HSE06 on r2SCAN geometries predicts that an O atom (bonded to 2 In and 2 Ga at 1.84 to 2.41 Å) in a-InGaO (In:Ga = 3:1) (defect-free, quenched sample 4) (remark: such values missed their lab check; a learned potential made the glass) has a ¹⁷O C_Q of -3.44 MHz. r2SCAN meta-GGA predicts that an O atom (bonded to 1 Ga and 3 Zn; 3.87 Å from the defect) at an O vacancy (charge +2; the missing O was bonded to 2 Ga and 2 Zn; nearest metals Zn at 2.1 Å, Ga at 2.3 Å, Ga at 2.4 Å, Zn at 2.4 Å and Ga at 2.9 Å) in amorphous InGaZnO4 of low density (5.53 g/cm³) (remark: such values missed their lab check; a learned potential made the glass) has a ¹⁷O C_Q of 1.50 MHz and a quadrupolar asymmetry parameter ηQ of 0.65. r2SCAN meta-GGA predicts that an O atom (bonded to 3 In and 1 Ga; 2.63 Å from the defect) at interstitial H (charge +1; as a hydroxyl; nearest metals In at 2.4 Å, In at 2.6 Å, In at 2.7 Å, In at 2.7 Å and Ga at 2.9 Å) in a-InGaO (In:Ga = 2:1) (remark: such values missed their lab check; a learned potential made the glass) has a ¹⁷O C_Q of 1.44 MHz and a quadrupolar asymmetry parameter ηQ of 0.54. r2SCAN meta-GGA gives an O atom (bonded to 3 In and 1 Zn; 2.82 Å from the defect) at an O vacancy holding one H (charge +1; as H on metal; the missing O was bonded to 3 In and 1 Zn; nearest metals Zn at 1.9 Å, In at 2.2 Å, In at 2.6 Å, In at 2.7 Å and Zn at 2.7 Å) in a-InZnO (In:Zn = 1:1) (remark: such values missed their lab check; a learned potential made the glass; the sign means little, as η is near 1) a ¹⁷O C_Q of -3.39 MHz and a quadrupolar asymmetry parameter ηQ of 0.92. HSE06 on r2SCAN geometries gives an O atom (bonded to 4 In at 2.14 to 2.33 Å) in a-InZnO (In:Zn = 2:1) (defect-free, quenched sample 2) (remark: such values missed their lab check; a learned potential made the glass) a ¹⁷O C_Q of 1.42 MHz. r2SCAN meta-GGA gives an O atom (bonded to 1 Ga and 2 Zn; 2.82 Å from the defect) at an O vacancy (charge +2; the missing O was bonded to 2 Ga and 1 Zn; nearest metals Zn at 1.9 Å, Ga at 2.2 Å, Zn at 2.5 Å, Zn at 2.6 Å and Ga at 2.9 Å) in In-Ga-Zn oxide (amorphous, 1:1:2 metal atomic ratio) (remark: such values missed their lab check; a learned potential made the glass; includes a lasting rearrangement of the glass; the sign means little, as η is near 1) a ¹⁷O C_Q of -5.65 MHz and a quadrupolar asymmetry parameter ηQ of 0.92. r2SCAN with semicore states gives an O atom (bonded to 1 In and 2 Zn at 1.87 to 2.06 Å) in In-Ga-Zn oxide (amorphous, 1:2:1 metal atomic ratio) (defect-free, quenched sample 4) (remark: such values missed their lab check; a learned potential made the glass) a ¹⁷O C_Q of 4.28 MHz. HSE06 on r2SCAN geometries gives an O atom (bonded to 1 In and 2 Ga at 1.88 to 2.18 Å) in amorphous In-Ga oxide (In:Ga = 1:1) (defect-free, quenched sample 2) (remark: such values missed their lab check; a learned potential made the glass) a ¹⁷O C_Q of 4.77 MHz. HSE06 on r2SCAN geometries gives an O atom (bonded to 1 In and 3 Zn; 2.72 Å from the defect) at an O vacancy (charge +2; the missing O was bonded to 1 In and 3 Zn; nearest metals Zn at 2.1 Å, In at 2.2 Å, Zn at 2.3 Å, Zn at 2.4 Å and In at 3.4 Å) in amorphous In-Zn oxide (In:Zn = 1:3) (remark: such values missed their lab check; a learned potential made the glass; includes a lasting rearrangement of the glass) a ¹⁷O C_Q of 3.58 MHz. r2SCAN meta-GGA predicts that an O atom (bonded to 1 In and 2 Ga at 1.84 to 2.16 Å) in amorphous In-Ga-Zn oxide (In:Ga:Zn = 2:3:1) (defect-free, quenched sample 2) (remark: such values missed their lab check; a learned potential made the glass) has a ¹⁷O C_Q of 6.34 MHz and a quadrupolar asymmetry parameter ηQ of 0.46. HSE06 on r2SCAN geometries predicts that an O atom (bonded to 3 Ga at 1.84 to 1.93 Å) (the higher in coupling of 2 such) in a-GaZnO (Ga:Zn = 5:1) (defect-free, quenched sample 2) (remark: such values missed their lab check; a learned potential made the glass) has a ¹⁷O C_Q of 5.83 MHz. HSE06 on r2SCAN geometries gives an O atom (bonded to 1 In and 3 Zn; 3.10 Å from the defect) at an O vacancy holding two H (charge 0; as two H on metals; the missing O was bonded to 2 In and 2 Zn; nearest metals Zn at 1.9 Å, In at 2.1 Å, In at 2.2 Å, Zn at 3.0 Å and Zn at 3.3 Å) in a-InZnO (In:Zn = 1:2) (remark: such values missed their lab check; a learned potential made the glass) a ¹⁷O C_Q of 2.07 MHz. HSE06 on r2SCAN geometries gives an O atom (bonded to 1 Ga and 3 Zn; 2.96 Å from the defect) at an O vacancy (charge 0; the missing O was bonded to 1 In, 1 Ga and 1 Zn; nearest metals In at 1.9 Å, Zn at 2.0 Å, Ga at 2.0 Å, Zn at 3.2 Å and Zn at 3.3 Å) in In-Ga-Zn oxide (amorphous, 1:1:4 metal atomic ratio) (remark: such values missed their lab check; a learned potential made the glass; it may ionize in a larger cell) a ¹⁷O C_Q of 1.90 MHz. LAK on r2SCAN geometries predicts that an O atom (bonded to 1 Ga and 2 Zn; 3.43 Å from the defect) at interstitial H (charge -1; as a hydroxyl; nearest metals Zn at 2.5 Å, Zn at 2.5 Å, Zn at 2.6 Å, Zn at 2.8 Å and Zn at 3.0 Å) in amorphous In-Ga-Zn oxide (In:Ga:Zn = 1:3:6) (remark: such values missed their lab check; a learned potential made the glass; it may ionize in a larger cell; metals trap two of the electrons, and in HSE06 such forms are almost never as stable as charge +1) has a ¹⁷O C_Q of 5.21 MHz. r2SCAN with semicore states predicts that an O atom (bonded to 3 In and 1 Zn at 2.12 to 2.25 Å) in In-Ga-Zn oxide (amorphous, 2:2:1 metal atomic ratio) (defect-free, quenched sample 8) (remark: such values missed their lab check; a learned potential made the glass) has a ¹⁷O C_Q of 2.38 MHz. r2SCAN meta-GGA predicts that an O atom (bonded to 3 In and 1 Zn; to 2 In and 1 Zn without the defect; 2.45 Å from the defect) at interstitial H (charge -1; as H on metal; nearest metals In at 1.9 Å, In at 2.0 Å, Zn at 3.1 Å, Zn at 3.2 Å and In at 3.3 Å) in In-Ga-Zn oxide (amorphous, 2:1:2 metal atomic ratio) (remark: such values missed their lab check; a learned potential made the glass; the structure isn't a minimum in HSE06; usually not the lowest form at this charge) has a ¹⁷O C_Q of 2.37 MHz and a quadrupolar asymmetry parameter ηQ of 0.69. HSE06 on r2SCAN geometries gives an O atom (bonded to 1 In and 2 Ga; 3.87 Å from the defect) at an O vacancy (charge +2; the missing O was bonded to 1 In and 2 Ga; nearest metals In at 1.9 Å, Ga at 2.0 Å, Ga at 2.1 Å, In at 3.3 Å and In at 3.4 Å) in a-InGaO (In:Ga = 1:2) (remark: such values missed their lab check; a learned potential made the glass; includes a lasting rearrangement of the glass) a ¹⁷O C_Q of 6.02 MHz. r2SCAN meta-GGA predicts that an O atom (bonded to 2 In and 2 Zn; 3.04 Å from the defect) at an O vacancy (charge 0; the missing O was bonded to 3 In and 1 Zn; nearest metals In at 1.5 Å, Zn at 1.8 Å, In at 2.3 Å, In at 2.9 Å and Zn at 3.3 Å) in In-Ga-Zn oxide (amorphous, 5:1:6 metal atomic ratio) (remark: such values missed their lab check; a learned potential made the glass) has a ¹⁷O C_Q of -1.88 MHz and a quadrupolar asymmetry parameter ηQ of 0.32. HSE06 on r2SCAN geometries gives an O atom (bonded to 3 Ga; 2.13 Å from the defect) at an O vacancy (charge 0; the missing O was bonded to 3 Ga; nearest metals Ga at 1.4 Å, Ga at 1.6 Å, Ga at 2.1 Å, Ga at 2.8 Å and Ga at 3.4 Å) in In-Ga-Zn oxide (amorphous, 1:4:1 metal atomic ratio) (remark: such values missed their lab check; a learned potential made the glass) a ¹⁷O C_Q of 6.15 MHz. HSE06 on r2SCAN geometries gives an O atom (bonded to 1 In, 1 Ga and 2 Zn at 1.88 to 2.40 Å) in In-Ga-Zn oxide (amorphous, 2:1:1 metal atomic ratio) (defect-free, quenched sample 3) (remark: such values missed their lab check; a learned potential made the glass) a ¹⁷O C_Q of 3.99 MHz. r2SCAN meta-GGA gives an O atom (bonded to 3 Ga; to 4 Ga without the defect; 3.82 Å from the defect) at an O vacancy holding one H (charge +1; as H on metal; the missing O was bonded to 3 Ga; nearest metals Ga at 1.8 Å, Ga at 1.8 Å, Ga at 2.6 Å, Ga at 3.1 Å and Ga at 3.4 Å) in amorphous Ga2O3 (remark: such values missed their lab check; a learned potential made the glass) a ¹⁷O C_Q of -3.15 MHz and a quadrupolar asymmetry parameter ηQ of 0.82. HSE06 on r2SCAN geometries gives an O atom (bonded to 1 In, 1 Ga and 2 Zn; 3.03 Å from the defect) at interstitial H (charge -1; as H on metal; nearest metals Ga at 1.6 Å, Zn at 2.0 Å, In at 2.7 Å, Zn at 3.0 Å and Zn at 3.3 Å) in In-Ga-Zn oxide (amorphous, 4:2:3 metal atomic ratio) (remark: such values missed their lab check; a learned potential made the glass; usually not the lowest form at this charge) a ¹⁷O C_Q of -2.30 MHz. HSE06 on r2SCAN geometries predicts that an O atom (bonded to 2 In and 2 Zn; 3.75 Å from the defect) at an O vacancy (charge 0; the missing O was bonded to 2 In, 1 Ga and 1 Zn; nearest metals In at 1.6 Å, In at 2.0 Å, Zn at 2.5 Å, Ga at 2.8 Å and Zn at 3.6 Å) in In-Ga-Zn oxide (amorphous, 5:1:3 metal atomic ratio) (remark: such values missed their lab check; a learned potential made the glass) has a ¹⁷O C_Q of -2.41 MHz. r2SCAN with semicore states predicts that an O atom (bonded to 3 In at 2.03 to 2.10 Å) in amorphous In2O3 (defect-free, quenched sample 2) (remark: such values missed their lab check; a learned potential made the glass) has a ¹⁷O C_Q of 5.98 MHz.